Computed values

formula, space group, case, theory, remark, result
Pt2Ru(001) surface, I4/mmm, film 5.8 angstroms in thickness, WC, doubtful: it includes the strain energy of another functional's geometry, surface energy σ 1.95 J/m2
MoNbTa2B4, Amm2, "neutral interstitial H atom, 24-atom host supercell", DFT (r2SCAN), -, RI at 589 nm 2.982; RI at 193 nm 2.160
Bi3Ac2Li4Rb2Sb, Cm, -, SevenNet-l3i5 (machine-learned potential), -, isotropic shear modulus μ (Hill approximation) 8.13 GPa; E_Hill 20.89 GPa; highest Γ-point phonon frequency of the simulation cell 296.2 cm-1; RbLi2AcBi2–RbLi2AcSb2 mixing energy (P-3m1 endmembers as reference) -1.676 meV/atom; ν (Hill average) 0.284; longitudinal wave velocity of the polycrystalline aggregate 2.201 km/s
ordered MgSe0.5S0.5, Fmm2, -, hybrid DFT (HSE06), -, computed VBM–CBM gap 3.82 eV